First-principles data

Formula; Space group; System; Functional; Remark; Result
4H-SiC; P63mc, no. 186; O_{i}–H_{i} pair, lowest-energy configuration for each charge state; DD-r²SCAN; not checked against measurements; "relaxation volume (charge -1, Fermi level at the valence band top) 12.6 Å³; relaxation volume (charge -1, Fermi level at the conduction band bottom) 12.1 Å³; slope of the formation energy with tensile biaxial strain in the (001) plane (charge -1, Fermi level at the valence band top) -353 meV/%; slope of the formation energy with tensile strain under uniaxial stress along [100] (charge -1, Fermi level at the valence band top, minimum over orientations) -202 meV/%; slope of the formation energy with tensile strain under uniaxial stress along [100] (charge -1, Fermi level at the valence band top, maximum over orientations) -19 meV/%"
amorphous In-Zn-O with In:Zn = 1:2; -; "Zn atom (bonded to 4 O; 3.22 Å from the defect) at an O vacancy holding two H (charge 0; as two H on metals; the missing O was bonded to 4 In; nearest metals In at 2.3 Å, In at 2.6 Å, In at 2.6 Å, In at 2.8 Å and Zn at 3.0 Å)"; HSE06 on r²SCAN geometries; "such values missed their lab check; a learned potential made the glass"; quadrupole coupling C_Q of ⁶⁷Zn 43.0 MHz
ZnInGaO4; R3m, no. 160; Pt_{In}, ordered structure, charge state +1, phonon-carrier scattering neglected, defect concentration 1×10²⁰ cm⁻³, directionally averaged; r²SCAN + T-matrix and Boltzmann transport; "this method missed its lab check on dopants that give free carriers; the defect's scattering is probably a little low; the real, disordered material conducts heat much less well"; "lattice thermal conductivity at 200 K 37.8 W/(m K); lattice thermal conductivity at 400 K 16.1 W/(m K); lattice thermal conductivity at 600 K 10.3 W/(m K)"
amorphous In-Ga-O with In:Ga = 2:1; -; "In atom (bonded to 6 O; 3.61 Å from the defect) at interstitial H (charge +1; as a hydroxyl; nearest metals In at 2.4 Å, In at 2.6 Å, In at 2.7 Å, In at 2.7 Å and Ga at 2.9 Å)"; HSE06 on r²SCAN geometries; "such values missed their lab check, which had only other elements; a learned potential made the glass"; quadrupole coupling C_Q of ¹¹⁵In -174 MHz